Simulation summary

| Crystal | Case | Functional | Remark | Result |
|---|---|---|---|---|
| hydroxylated HfO2 (monoclinic) (-111), 2.3 terminal + 2.3 bridging OH/nm^2 | reaction O-H* + NiCp2 → O-Ni(C5H5)* + CpH (first ligand exchange), in-plane supercell area 1.31 nm² | rev-vdW-DF2//r2SCAN+rVV10 | not checked against measurements | binding energy before reaction (negative if bound) -0.71 eV; reaction energy from separated reactants to separated products, best site found -0.23 eV; energy of reaction from isolated reactants to adsorbed products, before any product desorbs -0.51 eV |
| Ge(110) with a monolayer of F (one on each outermost Ge atom) | etch step (*Ge)(*GeF)GeF2 + HF(g) → (*GeF)GeF3 + *GeH (HF breaking the Ge-Ge back bond; once the site has reacted with 1 F2), A_cell = 1.36 nm² | r2SCAN+rVV10 | not checked against measurements | binding energy of the reactant to the surface (negative if bound) -0.47 eV; reaction energy from separated reactants to product -0.41 eV; net energy change from non-interacting reactants to product at the preferred site among those tested -0.60 eV |
| β-Si3N4 (0001) surface with NH2 and NH densities of 6.0 and 6.0 nm⁻², respectively | reaction N-H* + Mn(iPr-amd)2 → N-Mn(iPr-amd)* + HiPr-amd (first ligand exchange; iPr-amd = N,N'-diisopropylacetamidinato), in-plane supercell area 1.50 nm² | RPBE//r2SCAN+rVV10 | not checked against measurements | binding energy before reaction (negative if bound) 1.51 eV; reaction energy ΔE, separated reactants → separated products 0.94 eV; reaction energy from separated reactants to separated products, best site found 1.16 eV; energy of reaction from isolated reactants to adsorbed products, before any product desorbs 2.16 eV; energy of desorption of the gaseous product -1.22 eV |
| AlN(0001) with three F for every four top Al atoms | ligand transfer F* + BCl3 → Cl* + BFCl2, which hands Cl to a top Al atom (originally bonded to 3 N and 3 F), 1.33 nm² slab cell | RPBE//r2SCAN+rVV10 | not checked against measurements; the polar slab has an unscreened field | initial-state adsorption energy E_ads (negative values indicate binding) -0.71 eV; overall reaction energy, separated reactants to separated products -0.36 eV; energy of reaction from the isolated reactants to the adsorbed products, without desorption -0.68 eV; ΔE_des of the gaseous product 0.32 eV |
| hydroxylated α-Al2O3(0001), with 5.1 terminal OH and 5.1 bridging OH per nm² | reaction O-H* + ZrCp(NMe2)3 → O-Zr(C5H5)(NMe2)2* + HNMe2 (first ligand exchange), 1.37 nm² cell | ωB97M-V//r2SCAN+rVV10 | not checked against measurements | binding energy before reaction (negative if bound) -1.83 eV; reaction energy from separated reactants to separated products, best site found -1.90 eV |
| Cl-passivated Si(001)-2×1 | reaction P(SiH3)3(g) + Cl* → P(SiH3)2* + SiH3Cl(g) (exchange with a surface group; the two bonds swap partners) at a surface Si atom, A_cell = 2.36 nm² | HSE06-D3(BJ)//r2SCAN+rVV10 with a ωB97M-V cluster correction | not checked against measurements | initial-state adsorption energy ΔE_ads (negative if energetically favourable) -0.41 eV; overall reaction energy ΔE (isolated reactants → isolated products) -0.12 eV; E(adsorbed products before desorption) − E(separated reactants) 0.09 eV |
| amorphous SiO2 surface with 4.1 OH groups per square nanometer | reaction O-H* + SiH3Cl → O-SiH3* + HCl (first ligand exchange), A_cell = 1.45 nm² | r2SCAN+rVV10 | not checked against measurements; one patch of a glass that a learned potential made | initial-state adsorption energy ΔE_ads (negative if energetically favourable) -0.56 eV; overall reaction energy ΔE (isolated reactants → isolated products) -0.12 eV; overall reaction energy at the most favourable site found (isolated reactants → isolated products) -0.20 eV; E(adsorbed products before desorption) − E(separated reactants) -0.56 eV; volatile by-product desorption energy 0.44 eV |
| otherwise clean GaN(10-10), one In in the nearest like top site (not bonded to the site) | reaction NH3(g) + CH3* → NH2* + CH4(g) (exchange with a surface group; the molecule's H atom bonds to the surface group's C atom, and the rest of the molecule stays on the surface) at a surface Ga atom, next to an H-covered N atom, in-plane cell area 1.32 nm² | RPBE//r2SCAN+rVV10 | not checked against measurements | binding energy before reaction (negative if bound) -0.97 eV; reaction energy ΔE, separated reactants → separated products -0.87 eV; energy of reaction from isolated reactants to adsorbed products, before any product desorbs -0.75 eV; energy of desorption of the gaseous product -0.12 eV |
| pristine Pd(111) surface | reaction WCl5 → WCl4* + Cl* (dissociative adsorption), in-plane supercell area 1.05 nm² | rev-vdW-DF2//r2SCAN+rVV10 | not checked against measurements; its electronic state is in doubt | binding energy before reaction (negative if bound) -3.03 eV; reaction energy relative to the separated reactants -2.95 eV; product energy referenced to the separated reactants, at the energetically preferred site found -3.44 eV |
| clean InAs(110) slab | etch step *InBr + Br2(g) → *InBr-Br + Br (on 1 As), where Br is shared with In (Br2 splitting its Br-Br bond; once the site has reacted with 1 Br2), 1.57 nm² slab cell | RPBE//r2SCAN+rVV10 | not checked against measurements | initial-state adsorption energy E_ads (negative values indicate binding) -0.21 eV |
| fluorine-terminated rutile GeO2(110), terminal F 5.6 nm⁻², bridging F 5.6 nm⁻² | etch step *GeF + HCl(g) → *GeF-Cl + H (on 1 O) (HCl splitting its H-Cl bond), A_cell = 1.07 nm² | RPBE//r2SCAN+rVV10 | not checked against measurements; sensitive to the slab's thickness | binding energy of the reactant to the surface (negative if bound) 0.03 eV |
| bare GaN(10-10) | reaction AlMe3 → AlMe2* + Me* (dissociative adsorption), 0.99 nm² cell | r2SCAN+rVV10 | not checked against measurements | initial-state adsorption energy ΔE_ads (negative if energetically favourable) -2.17 eV; reaction energy relative to the separated reactants -2.92 eV; ΔE from isolated reactants to the product in its lowest-energy configuration found -3.24 eV |
| Si0.5Ge0.5(100)-(2×1):Cl (one Cl per dimer atom) | etch step (*Ge)(*Si)SiCl2 + HCl(g) → (*Ge)SiCl3 + *SiH (HCl breaking the Si-Si back bond; once the site has reacted with 1 HCl), A_cell = 1.22 nm² | rev-vdW-DF2//r2SCAN+rVV10 | not checked against measurements; includes the strain of a crowded layer; one random arrangement of the alloy | binding energy of the reactant to the surface (negative if bound) -0.17 eV |
| bare MgO(100) | reaction H2 → H* + H* (dissociative adsorption), 1.41 nm² cell | RPBE//r2SCAN+rVV10 | not checked against measurements | binding energy before reaction (negative if bound) 0.05 eV |
| clean GaAs(001)-c(4×4)β | reaction As(CH3)3(g) → As(CH3)2* + CH3* (dissociative adsorption) at the two atoms of one dimer (bare As and bare As), the dimer is the middle one of its block, 1.28 nm² cell | rev-vdW-DF2//r2SCAN+rVV10 | not checked against measurements | binding energy before reaction (negative if bound) -0.50 eV; product energy referenced to the separated reactants, at the energetically preferred site found -0.49 eV |
| unpassivated RuO2(110) surface | reaction WF6 → WF5* + F* (dissociative adsorption), in-plane supercell area 1.18 nm² | rev-vdW-DF2//r2SCAN+rVV10 | not checked against measurements; its electronic state is in doubt; r2SCAN+rVV10's magnetism here may be an artefact | binding energy before reaction (negative if bound) -1.08 eV; reaction energy relative to the separated reactants -1.54 eV; product energy referenced to the separated reactants, at the energetically preferred site found -1.88 eV |